{"compound": "RbLiZnSe2", "space_group": "P3m1", "method": "r2SCAN+rVV10", "cooling rate of a hot electron by polar phonons [eV/ps]": 1.333, "time between a hot electron's emissions of polar phonons [fs]": 13.6, "mass of a hot electron [mₑ]": 0.213, "cooling rate of a hot hole by polar phonons [eV/ps]": 3.496, "time between a hot hole's emissions of polar phonons [fs]": 5.1, "mass of a hot hole [mₑ]": 1.547}
{"compound": "Zn2GaSbSe2", "space_group": "P3m1", "method": "r2SCAN+rVV10", "cooling rate of a hot electron by polar phonons [eV/ps]": 0.332, "time between a hot electron's emissions of polar phonons [fs]": 55.5, "mass of a hot electron [mₑ]": 0.138, "cooling rate of a hot hole by polar phonons [eV/ps]": 0.631, "time between a hot hole's emissions of polar phonons [fs]": 29.8, "mass of a hot hole [mₑ]": 0.540}
{"compound": "Zn2InAsSe2", "space_group": "P3m1", "method": "r2SCAN+rVV10", "cooling rate of a hot electron by polar phonons [eV/ps]": 0.382, "time between a hot electron's emissions of polar phonons [fs]": 50.3, "mass of a hot electron [mₑ]": 0.109, "cooling rate of a hot hole by polar phonons [eV/ps]": 0.915, "time between a hot hole's emissions of polar phonons [fs]": 21.2, "mass of a hot hole [mₑ]": 0.727}
{"compound": "SbO2(OH)", "space_group": "Cc", "method": "r2SCAN meta-GGA", "cooling rate of a hot electron by polar phonons [eV/ps]": 15.561, "time between a hot electron's emissions of polar phonons [fs]": 4.6, "mass of a hot electron [mₑ]": 0.457, "difference 1/ε∞ − 1/ε0 behind the cooling": 0.1650}
{"compound": "pyrite-type ZnSe2", "space_group": "Pa-3", "method": "r2SCAN+rVV10", "cooling rate of a hot electron by polar phonons [eV/ps]": 0.729, "time between a hot electron's emissions of polar phonons [fs]": 17.2, "mass of a hot electron [mₑ]": 0.563, "cooling rate of a hot hole by polar phonons [eV/ps]": 0.734, "time between a hot hole's emissions of polar phonons [fs]": 17.1, "mass of a hot hole [mₑ]": 0.475}
{"compound": "KGeAs", "space_group": "P6_3mc", "method": "r2SCAN+rVV10", "cooling rate of a hot electron by polar phonons [eV/ps]": 0.160, "time between a hot electron's emissions of polar phonons [fs]": 73.8, "mass of a hot electron [mₑ]": 0.128, "cooling rate of a hot hole by polar phonons [eV/ps]": 0.301, "time between a hot hole's emissions of polar phonons [fs]": 39.2, "mass of a hot hole [mₑ]": 0.466}
{"compound": "KZnAs", "space_group": "P6_3/mmc", "method": "r2SCAN+rVV10", "cooling rate of a hot electron by polar phonons [eV/ps]": 0.378, "time between a hot electron's emissions of polar phonons [fs]": 41.5, "mass of a hot electron [mₑ]": 0.118, "difference 1/ε∞ − 1/ε0 behind the cooling": 0.0382}
{"compound": "KSnAs", "space_group": "P6_3mc", "method": "r2SCAN+rVV10", "cooling rate of a hot electron by polar phonons [eV/ps]": 0.195, "time between a hot electron's emissions of polar phonons [fs]": 62.7, "mass of a hot electron [mₑ]": 0.134, "cooling rate of a hot hole by polar phonons [eV/ps]": 0.403, "time between a hot hole's emissions of polar phonons [fs]": 31.2, "mass of a hot hole [mₑ]": 0.513}